PET-MAD-S 1.6 (machine-learned potential) run on CuInSn2P4 in I-4 finished: formation energy = -0.18 eV per atom
PBE+U run on Sr₃Ti₂CrO₉ in Cmmm, orthorhombic finished: formation energy = -3.23 eV per atom
PBEsol run on KNbO2S in P4mm (remark: doubtful: it includes the strain energy of another functional's geometry) finished: formation energy = -2.02 eV per atom
rev-vdW-DF2 run on GeAs₂S₂Te₂ in R3m, rhombohedral finished: formation energy = -0.01 eV per atom